lanthanum hafnium oxide La2HfO5 (space group C2/c), neutral Hf self-interstitial (Hf_i), 48-atom cell
functional: r2SCAN+D3(BJ)
calculated largest Eg near the Fermi energy: 3.090 eV
calculated electronic gap between occupied and empty levels: 0.598 eV

D03 AlFe3, substitutional Mo impurity at the Al site (Mo_Al), 1 in 8
functional: revTPSS
remark: doubtful
electronic density of states near the Fermi level (within about 0.4 eV): 0.912 states/eV per atom
spin polarisation of the electronic states near the Fermi level: -38.61 %
M_tot per cell: 49.81 Bohr magnetons
maximum site-projected spin moment: 2.507 Bohr magnetons